Computed values

Calculations on orthorhombic Ni6WNb (Pmm2) with DFT (r2SCAN) yield a theoretical band-gap energy of 0.00 eV.
Calculations on rhombohedral Lu(OH)3 (lutetium trihydroxide) (R-3) with DFT (r2SCAN) yield an energy separation ΔE to the next valence band of 0.00 eV.
Calculations on triclinic C28H36O2S4Si2 (P-1) with r2SCAN+rVV10 yield an a-axis hole effective mass of 0.20 m_0.
With DFT (r2SCAN), we obtain for tetragonal Al2Co (P4/mmm) a formation energy from the elements of -0.36 eV/atom.
With DFT (r2SCAN), we obtain for orthorhombic InRh5Sc6 (Immm) a wavelength at the reflectance minimum of 490 nm and a R_min at the reflectivity dip of 29 %.
With r2SCAN+rVV10 shifted to the HSE06 gap, we obtain for monoclinic MnAs4S7 (C2/m) a refractive index n for 589 nm light polarised normal to (001) of 3.90, an index of refraction along b at a wavelength of 589 nm of 5.08 and a refractive index along the a axis at 589 nm of 6.38.
With DFT (r2SCAN), we obtain for Th2Zn17-type Fe17Pr2 (R-3m) a DOS at the Fermi level of 0.68 per eV per atom.
Calculations on trigonal YCa (P-3m1) with DFT (r2SCAN) yield a plasma frequency ω_p of 1.87 eV, a square root of the mean-square Fermi velocity of 2.61 ×10⁵ m/s, a resistivity–mean free path product (ρλ) of 39.0 ×10⁻¹⁶ Ω m², a minimum plasma energy ħω_p of 1.68 eV, a Drude plasma energy (maximum over directions) of 1.96 eV and a product of bulk resistivity and mean free path (ρ_0λ) along the optimal axis of 36.1 ×10⁻¹⁶ Ω m².
Calculations on orthorhombic AlAgLa2Te5 (Cmc21) with r2SCAN+rVV10 yield a formation energy from the elements of -1.18 eV/atom.
With r2SCAN+rVV10, we obtain for monoclinic Pb2P2Se6 (lead selenohypodiphosphate) (P21/c) a hole effective mass along a direction 7° from [10−1] of 0.95 m_0, an effective mass of holes at 27° to the bc-plane normal of 2.3 m_0 and a b-axis hole effective mass of 2.4 m_0.
Calculations on ZrIrPdZn (F-43m) with DFT (r2SCAN) yield a Zn 3d orbital occupancy per atom of 10 and an occupied Zn 3d band center relative to the Fermi level of -7.31 eV.
With DFT (r2SCAN), we obtain for TaPdCu (P-6m2) a d_NN(Pd–Cu) of 2.50 Å and a Ta–Ta nearest-neighbor distance of 2.69 Å.
With DFT (r2SCAN), we obtain for tetragonal GaHfRh2 (I4/mmm) a d_NN(Rh–Ga) of 2.72 Å and a d_NN(Rh–Hf) of 2.72 Å.
With DFT (r2SCAN), we obtain for K3Rh2IrO6 (C2/m) an electron DOS mass m_de of 3.5 m_0, an effective density of states for electrons at T = 300 K of 1.6e+20 cm⁻³, an E_CB2 − E_CB1 of 0.19 eV, an effective hole mass of 6.3 m_0, a m*_DOS,h of 19 m_0 and an effective density of states in the valence band at 300 K of 2e+21 cm⁻³.
Calculations on tetragonal TlTe (thallium monotelluride) (I4/mcm) with r2SCAN+rVV10 yield a density of states at the Fermi energy including spin-orbit interaction of 0.27 per eV per atom.
With r2SCAN+rVV10, we obtain for triclinic C15H11ClO (P-1) an elastic constant C44 of 5.3 GPa, an elastic constant C55 of 8.4 GPa, an elastic constant C66 of 4.8 GPa, an elastic constant C14 of -1.5 GPa, an elastic constant C15 of -0.6 GPa and an elastic constant C16 of -0.5 GPa.
With DFT (r2SCAN), we obtain for tetragonal In2HgF2 (I4/mmm) a mean atoms-in-molecules (AIM) charge on Hg of -0.20 e, a mean atoms-in-molecules (AIM) charge on In of 0.93 e and a mean atoms-in-molecules (AIM) charge on F of -0.83 e.
With DFT (r2SCAN), we obtain for tetragonal BeSiP2 (I-42d) a Si 3p orbital occupancy per atom of 2.4, a P 3p orbital occupancy per atom of 3.7 and a phosphorus 3p band centre (filled states only, valence band top at zero) of -3.24 eV.
Calculations on hexagonal Al6YGd (P-6m2) with DFT (r2SCAN) yield an Al 3p orbital occupancy per atom of 2.1 and an occupied Al 3p band center relative to the Fermi level of -3.17 eV.
Calculations on KVOF4 (P21/c) with r2SCAN shifted to the HSE06 gap yield a photon energy hν at the 1 per micron onset of direct absorption of 5.47 eV, a theoretical optical absorption onset relative to E_g of 0.03 eV, a photon energy hν at the 10 per micron onset of direct absorption of 6.24 eV, an α at 589 nm (direct transitions only) of 0.00 per μm and an ideal solar cell efficiency η (thickness L = 0.5 μm, direct absorption) of 0.0 %.
Calculations on tetragonal Ni2La2Sr (P4/mbm) with DFT (r2SCAN) yield a ρλ along the worst axis of 22.6 ×10⁻¹⁶ Ω m².
Calculations on Au12Zn5Al2 (C2/m) with DFT (r2SCAN) yield an Au 5d orbital occupancy per atom of 9.7, an occupied Au 5d band center relative to the Fermi level of -4.98 eV, a Zn 3d orbital occupancy per atom of 10, an occupied Zn 3d band center relative to the Fermi level of -7.75 eV, an Al 3p orbital occupancy per atom of 2.5 and an occupied Al 3p band center relative to the Fermi level of -4.31 eV.
Calculations on monoclinic VMn2O4 (Cm) with r2SCAN+U yield a mean atoms-in-molecules (AIM) charge on Mn of 1.64 e, a mean atoms-in-molecules (AIM) charge on V of 1.96 e and a mean atoms-in-molecules (AIM) charge on O of -1.31 e.
Calculations on monoclinic CaAl2O4 (calcium monoaluminate) (P21/m) with DFT (r2SCAN) yield an a-axis electron effective mass of 0.96 m_0, a m_e* along b of 1.0 m_0 and an effective electron mass along c* of 10 m_0.
Calculations on monoclinic V3MgO8 (C2/c) with r2SCAN+U yield an elastic constant C46 of 0.7 GPa.
With DFT (r2SCAN), we obtain for monoclinic AuYSi3 (P2/m) a Si–Si nearest-neighbor distance of 2.34 Å, a d_NN(Au–Si) of 2.42 Å and a d_NN(Y–Si) of 2.96 Å.
With DFT (r2SCAN), we obtain for orthorhombic Sn2Pd2Rh (Cmc21) a theoretical band gap in the presence of spin-orbit coupling of 0.00 eV.
Calculations on Rb2ThI4Br2 (C2/m) with r2SCAN+rVV10 yield a mean atoms-in-molecules (AIM) charge on Rb of 0.87 e, a mean atoms-in-molecules (AIM) charge on Th of 2.30 e, a mean atoms-in-molecules (AIM) charge on I of -0.66 e and a mean atoms-in-molecules (AIM) charge on Br of -0.69 e.
Calculations on orthorhombic Al3CoZr (Pnma) with DFT (r2SCAN) yield an imaginary part of the dielectric constant due to interband transitions at 0.5 eV of 58, an imaginary part of the dielectric constant due to interband transitions at 0.75 eV of 35, an imaginary part of the dielectric constant due to interband transitions at 1 eV of 24, an imaginary part of the dielectric constant due to interband transitions at 1.25 eV of 17, an imaginary part of the dielectric constant due to interband transitions at 1.5 eV of 18 and an imaginary part of the dielectric constant due to interband transitions at 2 eV of 16.
With r2SCAN+rVV10, we obtain for monoclinic CeLa2Cs3Te6 (C2/m) a Cs 5p orbital occupancy per atom of 6.0, a cesium 5p band centre (filled states only, valence band top at zero) of -9.04 eV, a La 5d orbital occupancy per atom of 1.8, a La 4f orbital occupancy per atom of 0.2, a lanthanum 4f band centre (filled states only, valence band top at zero) of -1.44 eV and a Ce 5d orbital occupancy per atom of 1.7.
With DFT (r2SCAN), we obtain for tetragonal AlBe2LiSe4 (I-42m) a formation energy from the elements of -1.05 eV/atom.
With r2SCAN+rVV10, we obtain for monoclinic C5H6AgNO3 (P21/c) an elastic constant C46 of 0.5 GPa.